Computed values

Crystal & Space group & Functional & Result \\
\hline
Na$_{2}$LaBiS$_{4}$ & P2/m & r2SCAN0 & computed band gap 3.40 eV \\
LaCl & C2/m & rVV10 & lattice constant a 7.021 Å; lattice constant b 4.056 Å; density 4.370 g/cm³; mean distance to the nearest neighbour 2.940 Å; mean distance from La to its 3 nearest neighbours 2.941 Å \\